a vacuum-separated ZrO2 (100) slab containing 6 cation planes and constructed from the non-centrosymmetric orthorhombic structure (space group Pca2_1) (polar c direction, nothing adsorbed, each 51 Å² 1×2 cell with 1 O vacancy and 1 Sr in place of Zr, Sr in the second cation plane from the top) was studied in r2SCAN+rVV10 (remark: not checked against measurements; includes a move of the O vacancy to the surface), where its ΔE_sol (host + rock-salt SrO → doped host + monoclinic ZrO2) equals 0.682 eV per Sr and its vacuum-level step change ΔΔE_vac (doped minus undoped, dopant side minus opposite side) equals -0.20 eV.